{"compound": "amorphous InGaZnO4 (cooled at 270 K/ps)", "system": "Ga atom (bonded to 5 O at 1.86 to 2.08 Å), defect-free, quenched sample 1", "method": "LAK on r²SCAN geometries", "remark": "such values missed their lab check; a learned potential made the glass", "C_Q(⁷¹Ga) [MHz]": 16.7}